DFT results

cubic Ag6 Mg1 Sr12 (space group Im-3) | r2SCAN meta-GGA | atomic volume 38.9 A^3/atom
tetragonal Ir1 N2 Sr2 (space group I4/mmm) | r2SCAN meta-GGA | normalized volume derivative of the magnetic moment, (V/M)(dM/dV) 1.09 | bulk modulus 74.7 GPa
orthorhombic Ir4 Mn3 Ni1 (space group Pmmm) | r2SCAN meta-GGA | total DOS at the Fermi energy calculated with SOC 0.59 per eV per atom | cohesion energy calculated with SO coupling 5.32 eV atom⁻¹
C7H16N2O9 (space group P21212) | r2SCAN+rVV10 | density of states effective mass for electrons 11 m0 | effective conduction band density of states (300 K) 9e+20 cm^-3 | energy separation to the next conduction band 0.00 eV | m_h* 4.2 m0 | effective hole mass for density of states calculations 6.8 m0 | effective density of states in the valence band at 300 K 4.5e+20 cm^-3
Tb4Rh7Sb6 (space group Im-3m) | r2SCAN meta-GGA | imaginary part of the interband dielectric function at 0.5 eV 37 | imaginary part of the interband dielectric function at 0.75 eV 37 | imaginary part of the interband dielectric function at 1 eV 27 | imaginary part of the interband dielectric function at 1.25 eV 28 | imaginary part of the interband dielectric function at 1.5 eV 23 | imaginary part of the interband dielectric function at 2 eV 19
WRh5Ga4 (space group P4/mmm) | r2SCAN meta-GGA | nearest-neighbour Rh–Ga distance 2.59 Å | nearest-neighbour W–Rh distance 2.75 Å
tetragonal Lu1 O8 V2 Y1 (space group I-4m2) | r2SCAN meta-GGA | m* of holes parallel to the (001) plane 4.0 m0 | c-axis hole effective mass 7.6 m0
Ca2InGaSe5 (space group Cmc21) | r2SCAN+rVV10 | density of states effective mass for electrons 0.50 m0 | effective conduction band density of states (300 K) 9e+18 cm^-3 | energy separation to the next conduction band 0.29 eV | m_h* 1.3 m0 | effective hole mass for density of states calculations 2.4 m0 | effective density of states in the valence band at 300 K 9.5e+19 cm^-3
Sc2Ni15Ir2 (space group R-3m) | r2SCAN meta-GGA | principal EFG component V_zz at the Sc site -0.02 ×10²¹ V/m²
monoclinic Ga1 I4 In1 Tl2 (space group P2/m) | r2SCAN+rVV10 | Ga 4s PDOS per atom integrated over occupied states 2.0 | DOS-weighted average of E − E_VBM over occupied Ga 4s states -4.18 eV | Ga 4p PDOS per atom integrated over occupied states 1.0 | I 5p PDOS per atom integrated over occupied states 5.2 | DOS-weighted average of E − E_VBM over occupied I 5p states -2.63 eV
monoclinic Ni1 Pt1 S4 (space group P2/m) | r2SCAN+rVV10 | nearest-neighbour Ni–S distance 2.27 Å | nearest-neighbour Pt–S distance 2.37 Å
orthorhombic S6 Sb1 Y3 (space group Cmc2₁) | r2SCAN meta-GGA | E(VB) − E(VB−1) 0.45 eV